At the DD-PBE0 on HSE06 geometries level, a vacancy of O in wurtzite ZnO (space group P63mc) (charge +1, spin 1/2, about C3v symmetry, nucleus: Zn with 4 O at 1.96 to 2.00 Å, 3.17 Å from the atom with the most spin, mean of 6 alike) (remark: this charge is never the stable one; the isotropic part lacks core polarization) shows an isotropic ⁶⁷Zn hyperfine coupling a of 2.57 MHz and an axial ⁶⁷Zn hyperfine coupling b (A∥ = a + 2b) of 0.25 MHz.